formula  space group  experimental value  functional  result
Cu2Au3Ga  Cmmm  -  DFT-r2SCAN  formation energy -0.1 eV/atom
chalcopyrite lithium indium ditelluride  -  band gap 1.46 eV (chalcopyrite)  GW (G0W0 from r2SCAN)  theoretical least direct gap 2.74 eV; quasiparticle weight at valence top 0.77; quasiparticle weight at conduction bottom 0.79; theoretical band gap with spin-orbit coupling 2.49 eV; theoretical least direct gap with spin-orbit coupling 2.49 eV
TlInCl3  P-3  -  r2SCAN+rVV10  mean Bader basin volume (Tl) 31.9 Å³; mean Bader basin volume (In) 19.8 Å³; mean Bader basin volume (Cl) 32.0 Å³
Sc8CoAl3  P6_3mc  -  DFT-r2SCAN  theoretical band gap 0.0 eV
Li2Ti2CoIrSi2  P-4m2  -  DFT-r2SCAN  bulk modulus 172 GPa
K4EuGe2Se6  C2  -  r2SCAN+rVV10  formation energy -1.3 eV/atom
Y3Zn4Si4  Immm  -  DFT-r2SCAN  volume 18 Å³/atom
C18H20N4O4  P1  -  r2SCAN + SOC  valence spin splitting 0.00 meV; conduction spin splitting 0.00 meV